DFT results

Compound	Space group	Theory	V/N [Å³ per atom]
C14 ZrAl2	P63/mmc	EAM (force field)	18.6
W2MoS6O3	Cmmm, no. 65	DFT (PBEsol)	22.6